## LaCoSb2 (P4/nmm)
r2SCAN+rVV10 results
largest atomic moment: 1.43 μB
magnetisation: 0.00 T
size of the spin polarisation at Fermi level: 0.0 %
lead of parallel spins over the best other order: -21.3 meV per magnetic atom

## GdIrSb (Pnma)
r²SCAN results
largest atomic moment: 7.06 μB
magnetisation: 0.00 T
size of the spin polarisation at Fermi level: 0.0 %
lead of parallel spins over the best other order: -5 meV per magnetic atom

## MnNiZn (I4mm)
r²SCAN results
largest atomic moment: 3.73 μB
magnetisation: 1.32 T
size of the spin polarisation at Fermi level: 30 %
lead of parallel spins over the best other order: 41 meV per magnetic atom

## Tl-1201 (CuO5Sr2Tl) (P4/mmm)
r²SCAN results
largest atomic moment: 0.08 μB
magnetisation: 0.01 T
size of the spin polarisation at Fermi level: 30 %

## AgCdO7Sb2 (R3m)
r²SCAN results
remark: the magnetic order is undecided
largest atomic moment: 0.59 μB
magnetisation: 0.04 T
lead of parallel spins over the best other order: -16 meV per magnetic atom

## HgPd4 (I4/m)
r²SCAN results
remark: the magnetic order is undecided
largest atomic moment: 0.11 μB
magnetisation: 0.06 T
size of the spin polarisation at Fermi level: 54 %
lead of parallel spins over the best other order: 1 meV per magnetic atom

## Al3Ba (I-4m2)
r²SCAN results
remark: the magnetic order is undecided
largest atomic moment: 0.06 μB
magnetisation: 0.03 T
size of the spin polarisation at Fermi level: 3 %

## HfSc2 (Cmcm)
r²SCAN results
largest atomic moment: 0.19 μB
magnetisation: 0.10 T
size of the spin polarisation at Fermi level: 27 %
lead of parallel spins over the best other order: 6 meV per magnetic atom